{"formula": "ordered Cu₂Sn₀.₅Si₀.₅S₃", "sg": "Cm", "xc": "B1WC", "remark": "doubtful: it includes the strain energy of another functional's geometry", "alloy formation enthalpy from the Cmc21 parent compounds Cu₂SiS₃ and Cu₂SnS₃ [meV/atom]": 5.396}